Simulation summary

r2SCAN meta-GGA predicts that Hf₄C₃O (R-3m, no. 166) has a density of states within about 0.2 eV of the Fermi energy of 0.276 states/eV per atom.
HSE12 gives La₃Cu₂Cd₄ (C2/m, no. 12) a density of states within about 0.2 eV of the Fermi energy of 0.591 states/eV per atom.
DFT (PBEsol) predicts that palladium trifluoride (R-3c, no. 167) (+3.6% biaxial strain in (10-10), no Poisson relaxation) has a density of states within about 0.2 eV of the Fermi energy of 0.687 states/eV per atom, an elastic strain energy of 7.670 meV per atom and an average in-plane normal stress (+ tensile, − compressive) of 3.348 GPa.
DFT (PBEsol) gives BaAgSi₆ (P4/mmm, no. 123) (in the BaAgGa₆ lattice) a density of states within about 0.2 eV of the Fermi energy of 0.440 states/eV per atom.